Computed values

Crystal; System; Theory; Remark; Result
perovskite SrTiO3 supercell of 4 formula units with 1 Ti replaced by Ca and 1 O removed; lowest-energy config. found, stress = 0, SG Cm, pseudocubic a ≤ b ≤ c; PBEsol; "not checked against measurements; the perovskite cell is partly reconstructed; an anion lies between two sites, so this means little; omits the quantum motion that keeps real SrTiO3 non-polar; includes local shifts around the defects"; "mean Ti polar displacement ⟨ua⟩ 0.177 angstrom; average b-axis polar displacement of titanium atoms 0.022 angstrom; average Ti polar off-centering along c 0.191 angstrom"
anatase TiO2 with 5 Ge for Ti in 8 formula units; one quasi-random cell, stress-free, space group P2, the ideal anatase cell's axes a ≤ b; r²SCAN+rVV10; "not checked against measurements; includes local shifts around the defects"; "mean Ti polar displacement ⟨ua⟩ 0.001 angstrom; average b-axis polar displacement of titanium atoms 0.001 angstrom; average Ti polar off-centering along c 0.000 angstrom; ionic polarisation using formal charges 0.0 μC/cm2"
anatase TiO2 co-doped with 1 Sc and 1 Sb on Ti sites per 8 formula units; configuration: lowest energy found, stress: zero, space group: Cm, axes: ideal anatase with a ≤ b; PBEsol; "not checked against measurements; includes local shifts around the defects"; "mean Ti polar displacement ⟨ua⟩ 0.000 angstrom; average b-axis polar displacement of titanium atoms 0.001 angstrom; average Ti polar off-centering along c 0.012 angstrom"
perovskite SrTiO3 with 1 Mg_Ti and 2 Nb_Ti substitutions in 8 formula units; most stable configuration found, fully relaxed, P1 symmetry, pseudocubic a ≤ b ≤ c; LDA; "not checked against measurements; omits the quantum motion that keeps real SrTiO3 non-polar; includes local shifts around the defects"; "mean Ti polar displacement ⟨ua⟩ 0.002 angstrom; average b-axis polar displacement of titanium atoms 0.002 angstrom; average Ti polar off-centering along c 0.042 angstrom"
anatase TiO2 supercell of 16 formula units with 1 Ti replaced by Mg and 1 O vacancy; minimum-energy configuration among those sampled, fully optimized, Pm symmetry, axes as in undistorted anatase, ordered a ≤ b; LDA; "not checked against measurements; includes local shifts around the defects"; "mean Ti polar displacement ⟨ua⟩ 0.000 angstrom; average b-axis polar displacement of titanium atoms 0.001 angstrom; average Ti polar off-centering along c 0.003 angstrom"
SrTiO3 (perovskite, 8 f.u. cell, 2 Ba in place of Sr); one fully relaxed SQS supercell, Cm symmetry, apc ≤ bpc ≤ cpc; r²SCAN+rVV10; "not checked against measurements; omits the quantum motion that keeps real SrTiO3 non-polar; includes local shifts around the defects"; "mean Ti polar displacement ⟨ua⟩ 0.030 angstrom; average b-axis polar displacement of titanium atoms 0.065 angstrom; average Ti polar off-centering along c 0.065 angstrom"
perovskite SrTiO3 with 1 V_Ti + 2 V_O per 4 f.u.; most stable configuration found, fully relaxed, P1 symmetry, pseudocubic a ≤ b ≤ c; r²SCAN+rVV10; "not checked against measurements; functionals disagree on whether it's polar; omits the quantum motion that keeps real SrTiO3 non-polar; includes local shifts around the defects"; "mean Ti polar displacement ⟨ua⟩ 0.119 angstrom; average b-axis polar displacement of titanium atoms 0.050 angstrom; average Ti polar off-centering along c 0.047 angstrom"
rutile TiO2 with 2 Ti replaced by Al and 1 oxygen vacancy in a supercell of 8 formula units; (101) film held at 50% of the full epitaxial strain for a RuO2 substrate, most favorable configuration found, space group P1, ideal rutile coordinate system; r²SCAN+rVV10; "not checked against measurements; undoped rutile TiO2 comes out much too soft; includes local shifts around the defects"; "mean Ti polar displacement ⟨ua⟩ 0.037 angstrom; average b-axis polar displacement of titanium atoms 0.036 angstrom; average Ti polar off-centering along c 0.042 angstrom; ionic polarisation using formal charges 12.1 μC/cm2"
rutile-type TiO2 with 1 Ce substituted for Ti per 8 formula units; stress-free, space group Cm, the ideal rutile cell's axes a ≤ b; r²SCAN+rVV10; "not checked against measurements; functionals disagree on how polar it is; its symmetry isn't settled; undoped rutile TiO2 comes out much too soft; includes local shifts around the defects"; "mean Ti polar displacement ⟨ua⟩ 0.026 angstrom; average b-axis polar displacement of titanium atoms 0.026 angstrom; average Ti polar off-centering along c 0.011 angstrom"
rutile TiO2 with 2 Ti replaced by Al and 1 oxygen vacancy in a supercell of 16 formula units; most energetically favorable configuration examined, (101) film epitaxially constrained to the RuO2 lattice, symmetry P1, ideal rutile parent-cell axes; PBEsol; "not checked against measurements; the rutile cell can't hold a distortion that may lower it; for one orientation of the dopants; undoped rutile TiO2 comes out much too soft; includes local shifts around the defects"; "mean Ti polar displacement ⟨ua⟩ 0.034 angstrom; average b-axis polar displacement of titanium atoms 0.032 angstrom; average Ti polar off-centering along c 0.015 angstrom"
r-TiO2 (rutile phase); (111) film clamped to the lattice of SnO2, space group Cc, the ideal rutile cell's axes a ≤ b; LDA; "not checked against measurements; undoped rutile TiO2 comes out much too soft"; "mean Ti polar displacement ⟨ua⟩ 0.080 angstrom; average b-axis polar displacement of titanium atoms 0.080 angstrom; average Ti polar off-centering along c 0.085 angstrom"
rutile TiO2 with 2 Ti replaced by Al and 1 oxygen vacancy in a supercell of 8 formula units; (101) film, biaxial strain ε = -2%, minimum-energy configuration among those sampled, P1, ideal rutile coordinate system; LDA; "not checked against measurements; undoped rutile TiO2 comes out much too soft; includes local shifts around the defects"; "mean Ti polar displacement ⟨ua⟩ 0.024 angstrom; average b-axis polar displacement of titanium atoms 0.025 angstrom; average Ti polar off-centering along c 0.042 angstrom; ionic polarisation using formal charges 9.7 μC/cm2"
Sr2TiO4 in the Ruddlesden-Popper structure; (001) film at +3% biaxial strain, space group Fmm2, the ideal Ruddlesden-Popper cell's axes a ≤ b; r²SCAN+rVV10; "not checked against measurements; functionals give different space groups"; "mean Ti polar displacement ⟨ua⟩ 0.081 angstrom; average b-axis polar displacement of titanium atoms 0.081 angstrom; average Ti polar off-centering along c 0.000 angstrom"
perovskite BaTiO3 supercell of 8 formula units with 2 Ti replaced by Y and 1 O removed; most stable configuration found, fully relaxed, P1 symmetry, pseudocubic a ≤ b ≤ c; PBEsol; "not checked against measurements; includes local shifts around the defects"; "mean Ti polar displacement ⟨ua⟩ 0.124 angstrom; average b-axis polar displacement of titanium atoms 0.124 angstrom; average Ti polar off-centering along c 0.059 angstrom; ionic polarisation using formal charges 18.7 μC/cm2"
rutile TiO2 with 2 Al for Ti and 1 O vacancy in 16 formula units; lowest arrangement found, (001) film at -2% biaxial strain, space group Fmm2, the ideal rutile cell's axes a ≤ b; r²SCAN+rVV10; "not checked against measurements; the rutile cell can't hold a distortion that may lower it; functionals disagree on whether it's polar; undoped rutile TiO2 comes out much too soft; includes local shifts around the defects"; "mean Ti polar displacement ⟨ua⟩ 0.031 angstrom; average b-axis polar displacement of titanium atoms 0.031 angstrom; average Ti polar off-centering along c 0.000 angstrom"
(Nb, N) co-substituted perovskite SrTiO3 (1 Nb on Ti sites and 1 N on O sites per 4 formula units); most stable configuration found, fully relaxed, P1 symmetry, pseudocubic a ≤ b ≤ c; PBEsol; "not checked against measurements; functionals disagree on whether it's polar; omits the quantum motion that keeps real SrTiO3 non-polar; includes local shifts around the defects"; "mean Ti polar displacement ⟨ua⟩ 0.006 angstrom; average b-axis polar displacement of titanium atoms 0.005 angstrom; average Ti polar off-centering along c 0.120 angstrom"
periodic (110) heterostructure of rutile-structured TiO2 and HfO2; 1/3 cation monolayers per period, unstressed, Pm symmetry, axes as in the undistorted rutile cell, a ≤ b; r²SCAN+rVV10; "not checked against measurements; undoped rutile TiO2 comes out much too soft"; "mean Ti polar displacement ⟨ua⟩ 0.129 angstrom; average b-axis polar displacement of titanium atoms 0.129 angstrom; average Ti polar off-centering along c 0.038 angstrom"
perovskite CaTiO3 with 2 La for Ca and 2 Sc for Ti in 8 formula units; one quasi-random cell, stress-free, space group P1, pseudocubic axes a ≤ b ≤ c; LDA; "not checked against measurements; the perovskite cell's tilts and polarity may come from its cation order; functionals disagree on how polar it is; includes local shifts around the defects"; "mean Ti polar displacement ⟨ua⟩ 0.004 angstrom; average b-axis polar displacement of titanium atoms 0.007 angstrom; average Ti polar off-centering along c 0.017 angstrom"
perovskite SrTiO3 with 1 Mg_Ti and 2 Ta_Ti substitutions in 8 formula units; most stable configuration found, fully relaxed, P1 symmetry, pseudocubic a ≤ b ≤ c; PBEsol; "not checked against measurements; its symmetry isn't settled; omits the quantum motion that keeps real SrTiO3 non-polar; includes local shifts around the defects"; "mean Ti polar displacement ⟨ua⟩ 0.027 angstrom; average b-axis polar displacement of titanium atoms 0.028 angstrom; average Ti polar off-centering along c 0.050 angstrom"
BaTiO3 (perovskite, 8 f.u. cell, 6 Hf in place of Ti); one special quasirandom structure relaxed to zero stress, space group P4mm, pseudocubic a ≤ b ≤ c; r²SCAN+rVV10; "not checked against measurements; includes local shifts around the defects"; "mean Ti polar displacement ⟨ua⟩ 0.000 angstrom; average b-axis polar displacement of titanium atoms 0.000 angstrom; average Ti polar off-centering along c 0.163 angstrom"
rutile TiO2 with 2 Ti replaced by Lu and 1 oxygen vacancy in a supercell of 16 formula units; most stable of the configurations tested, unstressed P1 structure, axes as in ideal rutile with a ≤ b; PBEsol; "not checked against measurements; the rutile cell can't hold a distortion that may lower it; undoped rutile TiO2 comes out much too soft; includes local shifts around the defects"; "mean Ti polar displacement ⟨ua⟩ 0.049 angstrom; average b-axis polar displacement of titanium atoms 0.049 angstrom; average Ti polar off-centering along c 0.022 angstrom"
anatase cell of 8 TiO2 units with 2 of its Ti sites occupied by W and 1 left vacant; lowest in energy of the arrangements tried, cell shape and volume relaxed, space group P2, parent anatase cell axes with a ≤ b; PBEsol; "not checked against measurements; includes local shifts around the defects"; "mean Ti polar displacement ⟨ua⟩ 0.025 angstrom; average b-axis polar displacement of titanium atoms 0.025 angstrom; average Ti polar off-centering along c 0.000 angstrom"
rutile TiO2 supercell (8 formula units) with 1 La and 1 V substituting for Ti atoms; most stable of the configurations tested, unstressed P1 structure, axes as in ideal rutile with a ≤ b; PBEsol; "not checked against measurements; the rutile cell is partly reconstructed; undoped rutile TiO2 comes out much too soft; includes local shifts around the defects"; "mean Ti polar displacement ⟨ua⟩ 0.046 angstrom; average b-axis polar displacement of titanium atoms 0.042 angstrom; average Ti polar off-centering along c 0.044 angstrom"
(Zn, La) co-substituted perovskite SrTiO3 (1 Zn on Ti sites and 2 La on Sr sites per 4 formula units); most stable configuration found, fully relaxed, P1 symmetry, pseudocubic a ≤ b ≤ c; r²SCAN+rVV10; "not checked against measurements; omits the quantum motion that keeps real SrTiO3 non-polar; includes local shifts around the defects"; "mean Ti polar displacement ⟨ua⟩ 0.001 angstrom; average b-axis polar displacement of titanium atoms 0.061 angstrom; average Ti polar off-centering along c 0.034 angstrom"
periodic (100) heterostructure of rutile-structured TiO2 and SiO2; 2 and 2 cation planes in turn, stress-free, space group Pmn21, the ideal rutile cell's axes; LDA; "not checked against measurements; undoped rutile TiO2 comes out much too soft"; "mean Ti polar displacement ⟨ua⟩ 0.000 angstrom; average b-axis polar displacement of titanium atoms 0.034 angstrom; average Ti polar off-centering along c 0.000 angstrom; ionic polarisation using formal charges 5.5 μC/cm2"
SrTiO3 (perovskite, 8 f.u. cell, 4 Ca in place of Sr); one quasi-random cell, (001) film at -2% biaxial strain, space group P42mc, pseudocubic axes a ≤ b; LDA; "not checked against measurements; the perovskite cell's tilts and polarity may come from its cation order; for one orientation of the dopants; omits the quantum motion that keeps real SrTiO3 non-polar; includes local shifts around the defects"; "mean Ti polar displacement ⟨ua⟩ 0.000 angstrom; average b-axis polar displacement of titanium atoms 0.000 angstrom; average Ti polar off-centering along c 0.199 angstrom"
rutile TiO2 supercell (8 formula units) with 2 Y and 1 W substituting for Ti atoms; lowest-energy configuration found, zero stress, space group Imm2, ideal rutile axes a ≤ b; PBEsol; "not checked against measurements; undoped rutile TiO2 comes out much too soft; includes local shifts around the defects"; "mean Ti polar displacement ⟨ua⟩ 0.040 angstrom; average b-axis polar displacement of titanium atoms 0.040 angstrom; average Ti polar off-centering along c 0.000 angstrom"
rutile TiO2 with 1 Lu for Ti and 1 Ta for Ti in 8 formula units; lowest arrangement found, stress-free, space group Cm, the ideal rutile cell's axes a ≤ b; r²SCAN+rVV10; "not checked against measurements; undoped rutile TiO2 comes out much too soft; includes local shifts around the defects"; "mean Ti polar displacement ⟨ua⟩ 0.027 angstrom; average b-axis polar displacement of titanium atoms 0.027 angstrom; average Ti polar off-centering along c 0.002 angstrom"
SrTiO3 (perovskite, 4 f.u. cell, 1 Zr in place of Ti); (001)-oriented film under -2% biaxial strain, space group P4, pseudocubic setting with a ≤ b; r²SCAN+rVV10; "not checked against measurements; for one orientation of the dopants; omits the quantum motion that keeps real SrTiO3 non-polar; includes local shifts around the defects"; "mean Ti polar displacement ⟨ua⟩ 0.000 angstrom; average b-axis polar displacement of titanium atoms 0.000 angstrom; average Ti polar off-centering along c 0.106 angstrom"
perovskite SrTiO3 supercell of 4 formula units with 2 Ti replaced by Sc and 1 O removed; lowest-energy config. found, stress = 0, SG Cm, pseudocubic a ≤ b ≤ c; r²SCAN+rVV10; "not checked against measurements; omits the quantum motion that keeps real SrTiO3 non-polar; includes local shifts around the defects"; "mean Ti polar displacement ⟨ua⟩ 0.000 angstrom; average b-axis polar displacement of titanium atoms 0.140 angstrom; average Ti polar off-centering along c 0.092 angstrom; ionic polarisation using formal charges 16.3 μC/cm2"
(111) SrTiO3/CaTiO3 perovskite SL; 1 and 1 cation planes in turn, stress-free, space group Pmn21, pseudocubic axes a ≤ b ≤ c; LDA; "not checked against measurements; omits the quantum motion that keeps real SrTiO3 non-polar"; "mean Ti polar displacement ⟨ua⟩ 0.000 angstrom; average b-axis polar displacement of titanium atoms 0.026 angstrom; average Ti polar off-centering along c 0.026 angstrom"
(Al, F) co-substituted perovskite BaTiO3 (1 Al on Ti sites and 1 F on O sites per 8 formula units); lowest-energy config. found, stress = 0, SG Cm, pseudocubic a ≤ b ≤ c; PBEsol; "not checked against measurements; includes local shifts around the defects"; "mean Ti polar displacement ⟨ua⟩ 0.037 angstrom; average b-axis polar displacement of titanium atoms 0.037 angstrom; average Ti polar off-centering along c 0.158 angstrom"